{"formula": "Ba2SrCu3As3", "sg": "R32", "case": "ordered, space group R32, 42% unlike pairs", "xc": "optB88-vdW", "remark": "doubtful: it includes the strain energy of another functional's geometry", "total energy with respect to the R32 configuration with 67% unlike-atom pairs [meV per atom]": -4.207}